Computed values

O2* splitting into 2 O* on Ru(10-15) precovered with 2.4 Me-amd per nm², 1.69 nm² cell, Me-amd: N,N'-dimethylacetamidinate by RPBE//rev-vdW-DF2 (remark: any barrier to entering the layer is left out) -> transition-state energy referenced to the vapour-phase reactant -0.77 eV
the reaction HCOOH* → HCO* + OH* on Mo(110) precovered with 2.7 N(CH3)2 per nm², 1.12 nm² cell by r2SCAN+rVV10//rev-vdW-DF2 (remark: the same calculation in rev-vdW-DF2 missed its lab check on clean surfaces' barriers; any barrier to entering the layer is left out) -> transition-state energy referenced to the vapour-phase reactant -1.64 eV
SiH3N(CH3)2* dissociation to SiH2N(CH3)2* + H* on the Co/Si termination of CoSi(100), Cp-precovered at 1.9 nm⁻², supercell area of 1.56 nm² by RPBE//rev-vdW-DF2 -> transition-state energy referenced to the vapour-phase reactant -0.37 eV
the reaction NiCl2* → NiCl* + Cl* on Al/Ni-terminated NiAl(110) precovered with 3.2 CH3CH(CH2)CH3 per nm², 0.94 nm² cell by RPBE//rev-vdW-DF2 (remark: any barrier to entering the layer is left out) -> transition-state energy referenced to the vapour-phase reactant -0.98 eV
reaction ScCp3* → ScCp2* + (Cp)* on Sc/Si-terminated ScSi(010) (axes c < a < b) by optB88-vdW//rev-vdW-DF2 (remark: the same calculation in rev-vdW-DF2 missed its lab check; only an estimate, as no saddle converged) -> transition-state energy referenced to the vapour-phase reactant -2.07 eV
the reaction TiCl4* → TiCl3* + Cl* on Al-terminated Al3Ti(110) precovered with 17.1 H per nm², 1.4 nm² cell by optB88-vdW//rev-vdW-DF2 (remark: the same calculation in rev-vdW-DF2 missed its lab check on clean surfaces' barriers; the search may have missed a lower arrangement of the layer) -> transition-state energy referenced to the vapour-phase reactant -1.33 eV
reaction Ir(cod)(Cp)* → Ir(Cp)* + cod* on Ir(111) precovered with 7.4 O per nm², 1.61 nm² cell, cod: 1,5-cyclooctadiene by rev-vdW-DF2 (remark: this method missed its lab check on clean surfaces' barriers; any barrier to entering the layer is left out; DFT didn't follow the whole path) -> transition-state energy referenced to the vapour-phase reactant -0.04 eV
reaction Ti(N(CH3)2)3(Cp)* → Ti(N(CH3)2)2(Cp)* + N(CH3)2* on Si-terminated C54-TiSi2(111) precovered with 7.7 CH3 per nm², supercell area of 1.82 nm² by RPBE//rev-vdW-DF2 (remark: the barrier may be too high, as the path starts above the reactants' lowest state; the surface itself rearranges; the layer rearranges into a higher form than its reference, and a lower one may exist) -> transition-state energy referenced to the vapour-phase reactant 3.92 eV
reaction Hf(CH3)2Cp2* → Hf(cyclo[CCHCHCHCH])(CH3)2(Cp)* + H* on Hf/N-terminated HfN(100) by RPBE//rev-vdW-DF2 (remark: the saddle has no imaginary mode on a rigid slab) -> transition-state energy referenced to the vapour-phase reactant 1.16 eV
reaction Cu(Me-amd)* → Cu* + Me-amd* on Al-terminated θ-CuAl2(001) precovered with 2.7 CH3CH(CH2)CH3 per nm², 1.46 nm² cell, Me-amd: N,N'-dimethylacetamidinate by rev-vdW-DF2 (remark: this method missed its lab check on clean surfaces' barriers; the saddle has no imaginary mode on a rigid slab; the surface itself rearranges; the search may have missed a lower arrangement of the layer) -> transition-state energy referenced to the vapour-phase reactant -4.34 eV
reaction Co(CO)3(NO)* → Co(CO)2(NO)* + CO* on Al/Co-terminated CoAl(110) precovered with 4.4 CH3 per nm², supercell area of 0.91 nm² by optB88-vdW//rev-vdW-DF2 (remark: the same calculation in rev-vdW-DF2 missed its lab check on clean surfaces' barriers; the saddle has no imaginary mode on a rigid slab; the layer rearranges into a higher form than its reference, and a lower one may exist; further bonds break past the saddle) -> transition-state energy referenced to the vapour-phase reactant -2.64 eV, ΔE_TS relative to the clean surface (gas-phase reference for both) 0.02 eV
the reaction MoF5* → MoF4* + F* on Si-terminated Mo3Si(110) precovered with 17.7 Si per nm², 1.35 nm² cell by optB88-vdW//rev-vdW-DF2 (remark: the same calculation in rev-vdW-DF2 missed its lab check on clean surfaces' barriers; the barrier may be too high, as the path starts above the reactants' lowest state; the surface itself rearranges; the search may have missed a lower arrangement of the layer; the barrier may be too low, as DFT didn't follow the whole path) -> transition-state energy referenced to the vapour-phase reactant -1.76 eV, ΔE_TS relative to the clean surface (gas-phase reference for both) 0.94 eV
reaction NbH3Cp2* → NbH2Cp2* + H* on Si-terminated NbSi2(10-12) precovered with 4.9 I per nm², supercell area of 2.05 nm² by optB88-vdW//rev-vdW-DF2 (remark: the same calculation in rev-vdW-DF2 missed its lab check on clean surfaces' barriers; the surface itself rearranges; any barrier to entering the layer is left out) -> transition-state energy referenced to the vapour-phase reactant -0.58 eV
surface reaction SiH3N(C(CH3)(NCH3))(CH3)(ads) → Me-amd(ads) + SiH3(ads) on Co(0001), Me-amd: N,N'-dimethylacetamidinate by rev-vdW-DF2 (remark: this method missed its lab check; it probably has a faster way to split; only an estimate, as no saddle converged; a reactant or product has no intact minimum) -> transition-state energy referenced to the vapour-phase reactant -0.31 eV
reaction Co(EtCp)2* → Co(cyclo[C(CHCH3)CHCHCHCH])(EtCp)* + H* on Si-terminated CoSi2(111) precovered with 4.0 CH3 per nm², supercell area of 1.49 nm² by RPBE//rev-vdW-DF2 (remark: any barrier to entering the layer is left out) -> transition-state energy referenced to the vapour-phase reactant 1.52 eV
reaction Ni(iPr-dad)2* → Ni(iPr-dad)* + iPr-dad* on Ni/Si-terminated NiSi(111) precovered with 3.9 I per nm², 1.54 nm² cell, iPr-dad: 1,4-diisopropyl-1,4-diazabutadiene by r2SCAN+rVV10//rev-vdW-DF2 (remark: the same calculation in rev-vdW-DF2 missed its lab check on clean surfaces' barriers; a lower path may have been missed; any barrier to entering the layer is left out) -> transition-state energy referenced to the vapour-phase reactant -0.62 eV
Rh(CH2CHCH2)(CO)2* scission to Rh(CH2CHCH)(CO)2* + H* on Si-terminated RhSi (011) (MnP structure type, axis convention b < a < c) precovered by 20.2 Rh nm⁻², supercell area of 1.58 nm² by optB88-vdW//rev-vdW-DF2 (remark: the same calculation in rev-vdW-DF2 missed its lab check on clean surfaces' barriers; the barrier may be too high, as the path starts above the reactants' lowest state) -> transition-state energy referenced to the vapour-phase reactant -3.49 eV
reaction Sc(N(CH3)2)3* → Sc(CH3NCH2)(N(CH3)2)2* + H* on Al/Sc-terminated Al3Sc(111) precovered with 15.3 Al per nm², supercell area of 2.03 nm² by RPBE//rev-vdW-DF2 (remark: the barrier may be far too high, as the path may not begin at the reactant's lowest pose; the surface itself rearranges; only an estimate, as no saddle converged) -> transition-state energy referenced to the vapour-phase reactant -1.02 eV, ΔE_TS relative to the clean surface (gas-phase reference for both) -1.19 eV
the reaction MoI4* → MoI3* + I* on Si-terminated tetragonal MoSi2(112) precovered with 16.9 Si per nm², 1.24 nm² cell by RPBE//rev-vdW-DF2 (remark: the layer has a lower arrangement that the search missed; the surface itself rearranges; counts from the reactant's rearranged layer) -> transition-state energy referenced to the vapour-phase reactant -1.11 eV
SiH4(ads) → SiH3(ads) + H(ads) on TaSi2(10-12) (Si termination, Br precoverage 7.9 nm⁻²), supercell area of 1.53 nm² by RPBE//rev-vdW-DF2 (remark: the layer has a lower arrangement that the search missed; the surface itself rearranges; the layer rearranges into a higher form than its reference, and a lower one may exist; may include a further rebuilding of the surface; getting through the layer probably has a higher barrier) -> transition-state energy referenced to the vapour-phase reactant 1.85 eV
reaction Al(CH3)2Cl* → Al(CH3)Cl* + CH3* on Al-terminated γ-TiAl(110) precovered with 8.8 CH3 per nm², supercell area of 1.37 nm² by r2SCAN+rVV10//rev-vdW-DF2 (remark: the same calculation in rev-vdW-DF2 missed its lab check on clean surfaces' barriers; the layer has a lower arrangement that the search missed; the barrier may be too high, as the path starts above the reactants' lowest state; the saddle has no imaginary mode on a rigid slab; the surface itself rearranges; counts from the reactant's rearranged layer; the top may be too high, as its layer is in a higher form than the reactant's; the search may have missed a lower arrangement of the layer; may include a further rebuilding of the surface; the layer is metastable; any barrier to entering the layer is left out; DFT didn't follow the whole path; the slab's lower magnetic state isn't used) -> transition-state energy referenced to the vapour-phase reactant -0.13 eV
reaction Al(CH3CH(CH2)CH3)3* → Al(CH3CH(CH2)CH3)2* + CH3CH(CH2)CH3* on Al-terminated RuAl(100) precovered with 1.2 chd per nm², 1.61 nm² cell, chd: 1,3-cyclohexadiene by optB88-vdW//rev-vdW-DF2 (remark: the same calculation in rev-vdW-DF2 missed its lab check on clean surfaces' barriers; the path may rise further; any barrier to entering the layer is left out; only an estimate, as no saddle converged) -> transition-state energy referenced to the vapour-phase reactant -1.24 eV
elementary step SiI3OCH3* → CH3O* + SiI3* over silicon-terminated ZrSi2(021) indexed with c < a < b by RPBE//rev-vdW-DF2 (remark: the path may rise further; only an estimate, as no saddle converged; further bonds break past the saddle) -> transition-state energy referenced to the vapour-phase reactant 0.58 eV
SiH2I2* → SiH2I* + I* on Si-terminated IrSi(011) (b < a < c) with 19.1 Ir nm⁻² preadsorbed, supercell area of 1.57 nm² by optB88-vdW//rev-vdW-DF2 (remark: the same calculation in rev-vdW-DF2 missed its lab check on clean surfaces' barriers; the surface itself rearranges; the saddle is mainly another motion than the bond's breaking) -> transition-state energy referenced to the vapour-phase reactant -1.26 eV
H scission step BH2OC(CF3)(CHC(CF3)(O))* → BHOC(CF3)(CHC(CF3)(O))* + H* on the (100) facet of Rh by r2SCAN+rVV10//rev-vdW-DF2 (remark: the same calculation in rev-vdW-DF2 missed its lab check) -> transition-state energy referenced to the vapour-phase reactant -3.30 eV